Calculated properties

When a vacant O site near the amorphous HfO2/monolayer WSe2 interface (layer: amorphous HfO2, distance from interface 1: 2.5 Å, bonded atoms: 3 Hf) is calculated with TASK (remark: one site in one model; shallow levels aren't counted; the defect moves or rebonds away from this site; a lower structure may be missing), the charge state of lowest formation energy for EF from Ev to Ec of monolayer WSe2 is 2 e.